a free-standing (100) film of 6 cation layers cut from polar orthorhombic (Pca21) HfO2, polar axis c, with 2 HF taken up on each face per 25 Å² cell | HSE06 on r²SCAN+rVV10 geometries (remark: not checked against measurements; sensitive to the arrangement of H; the k-mesh can miss a band edge) | E_vac − E_CBM(bulk) averaged over both faces 2.25 eV